At the r²SCAN level, 2H-YCuO2 in P63/mmc (remark: doubtful) shows an effective mass of electrons of 0.79 m₀.

According to r²SCAN+rVV10, C4H4Cl2HgN2O in P21/c (remark: doubtful: the result may have an error that comes from the set-up or the analysis) has an effective mass of electrons of 2.69 m₀.

Experiment gives Ge (Fd-3m) an electron mass of 0.082 m_e (light electrons (smaller of two masses)). According to r²SCAN+rVV10, Ge in P43212 has an effective mass of electrons of 0.10 m₀.

Measurements on ZnS (phase not stated) find an electron mass of 0.28 m_e (300 K). According to r²SCAN, ZnS in No. 186 has an effective mass of electrons of 0.19 m₀.

According to r²SCAN, MgZnPbMnO6 in R3 (remark: doubtful: the result may have an error that comes from the set-up or the analysis) has an effective mass of electrons of 1.15 m₀.

At the HSE06 level, CdPb₂Br₆ in No. 166 shows an effective mass of electrons of 0.38 m₀.

At the r²SCAN-L level, Pb₂Sn₂MgTe₅ in No. 160 shows an effective mass of electrons of 0.16 m₀.

At the r²SCAN level, CuAgCdSiSe₂Te₂ in No. 5 shows an effective mass of electrons of 0.10 m₀.

At the HLE16 level, RbHg₂ScTe₄ in No. 23 (+2.25% shear deformation between [010] and [100]) shows an effective mass of electrons of 1.17 m₀.

At the mBJ level, CaGeSe₂ in No. 227 shows an effective mass of electrons of 0.35 m₀.

Experiment gives SiC (phase not stated) at ambient pressure an electron mass of 0.6 m_e. According to r²SCAN, 33R-SiC in R3m (at 12 GPa) has an effective mass of electrons of 0.45 m₀.

At the HSE06 level, Ruddlesden-Popper Sr₂TiO₄ in No. 139 (+3% shear deformation between [110] and [001]) (remark: doubtful) shows an effective mass of electrons of 0.61 m₀.

According to HLE16, Cs₃AgH₄ in No. 44 (remark: doubtful) has an effective mass of electrons of 1.12 m₀.

At the HLE17 level, PbHfN₂ in No. 129 (keeping the BaHfN₂ lattice) shows an effective mass of electrons of 0.30 m₀.

According to LDA, C₄H₁₂Si in No. 62 (remark: doubtful: the pseudopotential, basis or grid may have caused an error) has an effective mass of electrons of 0.78 m₀.

At the AM05 level, PbBiSe₂F in No. 129 shows an effective mass of electrons of 0.18 m₀.

According to GGA-PBEsol, Li4HfS4 in I-42m has an effective mass of electrons of 0.68 m₀.

At the vdW-DF3-opt2 level, C₁₄H₁₀B₂Cl₄O₄ in No. 2 (remark: doubtful) shows an effective mass of electrons of 3.16 m₀.

According to r²SCAN, CdZn₄Se₅ in No. 119 has an effective mass of electrons of 0.12 m₀.

According to HSE06, GdY₃Lu₄O₁₂ in No. 6 has an effective mass of electrons of 0.45 m₀.

At the r²SCAN+D3(BJ) level, C₇H₄NiO₂S₇ in No. 15 (at 2 GPa) shows an effective mass of electrons of 3.00 m₀.

According to rVV10, HgInTeI in P3m1 (+1.6% biaxial strain in the (0001) plane) has an effective mass of electrons of 0.23 m₀.

According to rVV10, monoclinic benzene (C6H6) in P21/c (at 1 GPa) has an effective mass of electrons of 1.25 m₀.

According to r²SCAN, CuInSi₂O₆ in No. 146 has an effective mass of electrons of 0.37 m₀.

According to GGA-PBEsol, ZnGa₂GeO₆ in No. 146 has an effective mass of electrons of 0.22 m₀.

At the rVV10 level, C22H10Cl4N2 in P-1 (at 1 GPa) shows an effective mass of electrons of 1.66 m₀.

According to r²SCAN, BaLi₂O₂ in No. 141 has an effective mass of electrons of 0.45 m₀.

According to HSE06, dolomite (CaMgC₂O₆) has an effective mass of electrons of 1.55 m₀.

At the r²SCAN+SOC level, CsScS₂ in No. 194 (at 1.5 GPa) shows an effective mass of electrons of 0.56 m₀.

At the HSE06 level, Ag₂ZnSiS₄ in No. 7 (at 6 GPa) shows an effective mass of electrons of 0.24 m₀.

At the r²SCAN level, SnC in No. 186 (uniaxial [112̄0] strain of +1.6%, laterally clamped) shows an effective mass of electrons of 0.09 m₀.

According to r²SCAN, RbCaSbCl₆ in No. 149 has an effective mass of electrons of 1.24 m₀.